{"compound": "Cs2AuBr4", "space_group": "P4/mmm", "method": "r²SCAN+rVV10", "hole effective mass in the ab plane [m_e]": 2.5}
{"compound": "Tl2F3", "space_group": "C2/m", "method": "DFT-r2SCAN", "out-of-plane hole effective mass (⊥ ab) [m_e]": 1.9, "effective mass of holes in the b direction [m_e]": 3.1, "hole mass along the a-axis [m_e]": 14}
{"compound": "PtPTe", "space_group": "Pbcn", "method": "r²SCAN+rVV10", "hole mass along the a-axis [m_e]": 0.54, "mh* along c [m_e]": 3.2, "effective mass of holes in the b direction [m_e]": 4.0}
{"compound": "Ca2CuZn2As3", "space_group": "P63/mmc", "method": "DFT-r2SCAN", "hole effective mass in the ab plane [m_e]": 0.21, "mh* along c [m_e]": 1.5}
{"compound": "TlLa2AgS4", "space_group": "Cmcm", "method": "r²SCAN+rVV10", "hole mass along the a-axis [m_e]": 0.63, "effective mass of holes in the b direction [m_e]": 0.68, "mh* along c [m_e]": 1.8}
{"compound": "Ba2SeBr2", "space_group": "R-3m", "method": "r²SCAN+rVV10", "hole effective mass in the ab plane [m_e]": 2.8, "mh* along c [m_e]": 9.8}
{"compound": "SnMoF6", "space_group": "P-1", "method": "r²SCAN+U", "m* of holes at 24° from the normal to (100) [m_e]": 2.1, "hole effective mass at 2° from [111] [m_e]": 2.4, "hole effective mass at 12° from [01−1] [m_e]": 9.0}
{"compound": "In2Se5", "space_group": "Cc", "method": "r²SCAN+rVV10", "hole effective mass at 5° from the a axis [m_e]": 0.99, "effective mass of holes in the b direction [m_e]": 1.4, "hole effective mass at 5° from the normal to the ab plane [m_e]": 5.0}
{"compound": "K4B10O15(OH)4", "space_group": "C2/c", "method": "DFT-r2SCAN", "effective mass of holes in the b direction [m_e]": 19}
{"compound": "Ba3V(BO3)3", "space_group": "R-3", "method": "r²SCAN+U", "mh* along c [m_e]": 24}
{"compound": "Rb2TiI4Cl2", "space_group": "C2/m", "method": "r²SCAN+rVV10", "effective mass of holes in the b direction [m_e]": 0.58, "m* of holes at 20° from the normal to (100) [m_e]": 4.3, "hole mass 20° off the c-axis [m_e]": 5.9}
{"compound": "strontium magnesium fluoride", "space_group": "P2_1", "method": "DFT-r2SCAN", "hole effective mass at 2° from the a axis [m_e]": 3.5}